| Compound | Symmetry | System | Theory | Remark | Result |
|---|---|---|---|---|---|
| In3AlNAs3 | P3m1, no. 156 | -1.2% biaxial strain in the (0001) plane | vdW-DF | - | elastic strain energy 2.722 meV per atom; direction-averaged in-plane stress σip (positive for tension) -1.421 GPa |
| SnHfSSe3 | Pm, no. 6 | - | BEEF-vdW | - | cell volume per atom 28.5 Å^3/atom |
| In4GaAlAs6 | Cm | -0.8% biaxial strain in the (001) plane | DFT (r2SCAN) | - | cell length a 18.26 angstrom; lattice parameter b 4.178 angstrom; cell length c 8.463 angstrom; ρ 5.311 g/cc; mean NN distance 2.547 angstrom; d_min(In–first shell) 2.611 angstrom |
| K4Mg2SnSi | Amm2, no. 38 | - | LAK | - | ΔEf -0.07 eV per atom |
| Au12Zn3Cu | Im-3m, no. 229 | - | LDA (VWN) | - | calculated band gap 0.00 eV |
| Ni3PO7 | R3m, no. 160 | - | optB88-vdW | not the ground state; doubtful | average DOS within approximately ±0.4 eV of the Fermi level 0.647 states/eV per atom |
| CaRuNi3O8 | R-3m, no. 166 | - | DFT (r2SCAN) | - | net spin moment 0.45 Bohr magnetons per atom |
| BaPt2As | I-42d, no. 122 | - | DFT-PBEsol | - | average DOS within approximately ±0.2 eV of the Fermi level 0.326 states/eV per atom |
| graphite (C) | P63/mmc | -0.75% uniaxial strain along [1-100] | rVV10 | - | elastic strain energy 1.647 meV per atom; applied uniaxial stress (σ > 0 for tension) -7.748 GPa |
| C4H12I4N2 | P-1, no. 2 | at 4 GPa | DFT (r2SCAN) | - | softest optical mode frequency at q = 0 (negative if unstable) 49.20 cm-1; mean clamped-ion dielectric constant 4.814; mean long-wavelength refractive index 2.194 |
| Y3PdLi2 | P4/mmm, no. 123 | - | PET-OMat-S (machine-learned potential) | - | ΔEf -0.22 eV per atom |
| WCl6 | R-3 | - | DD-RSH-CAM | - | calculated band gap 3.74 eV |
| GaAl4As2Sb3 | I-4m2 | -1.5% biaxial strain in the (001) plane, other dimensions held | AK13 | - | electron effective mass m* 0.27 m0 |
| Mg2MoO5 | Cmcm, no. 63 | at 15 GPa | DFT (r2SCAN) | - | longest Mg–X distance (X = first-shell neighbor) 2.145 angstrom; relative volume change -9.085 % |
| antimony oxybromide | P4/nmm, no. 129 | +4.5% biaxial strain in the (001) plane | r²SCAN+D3(BJ) | - | electron effective mass m* 0.34 m0 |
| Sr2ZrHfO6 | C2/m, no. 12 | - | DFT (r2SCAN) | doubtful | harmonic mean of the directional hole effective masses 2.242 m0 |